Calculated properties

Within revPBE0, In3AlN4 (Amm2) is found to have a calculated min. direct gap of 1.945 eV.

tetragonal Ti4Zn (I4/mmm) was studied in MACE-MPA-0 (machine-learned potential), where its average volume per atom equals 16.7 Å³/atom.

trigonal W3MoS5Se3 (P3m1) (uniaxial strain ∥ [11-20]: -0.8%) was studied in r2SCAN+D3(BJ), where its wavenumber of the lowest-lying optical phonon at the Brillouin zone centre (negative if imaginary) equals 16.66 cm-1.

monoclinic LaHS2 (P21/m) (uniaxial strain ∥ [100]: -3%) was studied in HISS, where its calculated band gap equals 3.70 eV.

Within r2SCAN, tetragonal Hg2SeTe (I-42d) (with the lattice vectors of Cd2SeTe) is found to have a mean nearest-neighbour distance of 2.713 Å and an avg. NN distance at the Hg site (4 neighbors) of 2.748 Å.

cubic LiGaC (F-43m) was studied in revM06, where its calculated min. direct gap equals 4.538 eV.

Within r2SCAN, lonsdaleite silicon (under biaxial strain of +2% in the (11-20) plane) is found to have an elastic strain energy of 11.17 meV per atom and an average of the two in-plane principal stresses (tension taken as positive) of 4.320 GPa.

Within r2SCAN, tetragonal TiNbAu (P4/nmm) (uniaxial strain ∥ [100]: +0.8%) is found to have an average volume per atom of 17.3 Å³/atom.

Within r2SCAN+SOC, tetragonal SrZn2 (I41/amd) is found to have a calculated band gap of 0.00 eV.

SrMgGaGe2 (I-4m2) was studied in HSE06, where its average volume per atom equals 22.5 Å³/atom.

orthorhombic TiMo2Al (Ama2) was studied in rev-vdW-DF2, where its calculated band gap equals 0.00 eV.

Within HSE06, tetragonal CaCuRuGe2 (I-4m2) is found to have a calculated band gap of 0.00 eV.